At the HSE06 ΔSCF on r2SCAN+rVV10 geometries level, an Al atom (in a molecule with no bond to the surface; bonded to 3 H and N) of intact adsorbed AlH3(NMe3) on (101) surface of α-cristobalite SiO₂ with a single-silanol density of 4.9 nm⁻² (coverage 0.61 per nm²) (remark: not checked against measurements) shows a core-level Al 2p3/2 binding-energy shift (relative to Al bonded to 3 H and N in gaseous AlH3(NMe3)) of 0.84 eV. At the HSE06 level, the C_Si–S_Si center in Si-I (net spin 1 μB at charge +1 and 0 μB at charge 0) shows a mass-weighted displacement ΔQ between the charge states (+1/0) of 0.83 amu^½ Å and a largest displacement of an atom between the charge states (+1/0) of 0.06 Å. At the r2SCAN+rVV10//rev-vdW-DF2 level, the Langmuir–Hinshelwood step HI* + F* → HF* + I* on the (110) surface of Mo precovered with 10.7 F per nm² (1.12 nm² cell) (remark: the same calculation in rev-vdW-DF2 missed its lab check on clean surfaces' barriers; the layer has a lower arrangement that the search missed) shows an energy of the transition state less that on the clean surface, both relative to the gas of 0.69 eV. According to r2SCAN, the La_Hf–Ti_Hf center in ordered Hf₀.₅Zr₀.₅O₂ (Pc) (polar orthorhombic phase, Hf and Zr in alternate (001) planes, charge -1) (remark: such values missed their lab check, which had only other elements) has an initial-state Zr 3d binding-energy shift from the perfect crystal (one atom 3.4 Å from the defect's centre) of -0.47 eV. At the rev-vdW-DF2 level, SiH₃SiH₂SiH₂ adsorbed on a silicon-terminated TaSi₂(10-12) slab precovered with 6.5 iodine atoms per nm² (1.53 nm² cell) (remark: this method missed its lab check on clean surfaces; an adsorbed state may be short-lived; the search may have missed a lower arrangement of the layer) shows a formation energy (against SiH4(g) and H2(g)) of 0.62 eV and a change in adsorption energy from the clean surface (positive if weaker) of 2.26 eV. According to PBEsol ΔSCF on r2SCAN+rVV10 geometries, a surface In atom (bonded to 3 P, and to N of the adsorbate; 0.3 Å below the adsorbate-free surface's top heavy atom; one of 2 alike) beside the adsorbed product of the step N2H4 → NHNH2* + H* (N2H4 dissociates at a bond to H) on bare InP (110) substrate (coverage 0.68 per nm²) (remark: its lab check passed, but had no case like this; its calibration, in a metal, may not carry over; the product may have lower forms) has a core-level In 3d5/2 binding energy (from the vacuum level of the adsorbate-free surface, calibrated to one measured line) of 449.03 eV. At the rev-vdW-DF2 level, NiI₂* → NiI* + I* on the Al-terminated NiAl(100) surface shows a Ni-I distance in the transition state (breaking bond) of 4.06 Å, a magnitude of the transition state's imaginary frequency (rigid slab) of 13 cm-1, a net Bader charge on the adsorbate in the transition state of -2.59 e and a zero-point correction to the forward barrier of 0.00 eV. According to r2SCAN with semicore states, a Zn atom (bonded to 4 O at 1.93 to 2.14 Å) in amorphous oxide of In and Zn in the atomic ratio 1:5 (defect-free, quenched sample 5) (remark: such values missed their lab check; a learned potential made the glass) has a quadrupole coupling C_Q of ⁶⁷Zn of 31.8 MHz. According to RPBE, Zr at the (11-24)[1-100] symmetric tilt grain boundary in hcp Ru (one solute atom per 0.65 nm²) (remark: the same calculation in r2SCAN missed its lab check) has a segregation energy from a substitutional site in bulk Ru (negative if bound) (most stable site) of -1.07 eV. At the DD-r2SCAN level, B on Be's site next to a vacancy of Be in wurtzite BeO (P63mc) (in its lowest form at each charge) (remark: not checked against measurements) shows a relaxation volume (charge -1, Fermi level at the valence band top) of 0.8 Å³, a relaxation volume (charge -1, Fermi level at the conduction band bottom) of -7.4 Å³, a slope of the formation energy with tensile biaxial strain in the (001) plane (charge -1, Fermi level at the valence band top) of -71 meV/%, a slope of the formation energy with tensile strain under uniaxial stress along [100] (charge -1, Fermi level at the valence band top, minimum over orientations) of -29 meV/% and a slope of the formation energy with tensile strain under uniaxial stress along [100] (charge -1, Fermi level at the valence band top, maximum over orientations) of -26 meV/%. According to PBEsol, Kᵢ migration in rhombohedral LaAlO₃ (path: the lowest for long-range travel, charge +1) (remark: rough, as the host's stress is far from linear; a rival form or path lies close; not checked against measurements) has a lowest principal value of the saddle's elastic dipole less the ground state's orientation average (positive if it expands the crystal) of -6.7 eV, a middle principal value of the saddle's elastic dipole less the ground state's orientation average (positive if it expands the crystal) of 3.9 eV and a highest principal value of the saddle's elastic dipole less the ground state's orientation average (positive if it expands the crystal) of 19.6 eV. According to HSE06 ΔSCF on r2SCAN+rVV10 geometries, a C atom (bonded to 3 H and C) of intact adsorbed HNEtMe on amorphous HfO2 with 6.7 OH per nm² (coverage 0.84 per nm²) (remark: its lab check passed, but had no case like this; one small patch, and a learned potential made the glass) has a core-level C 1s binding energy (from the vacuum level of the adsorbate-free surface, calibrated to one measured line) of 289.75 eV.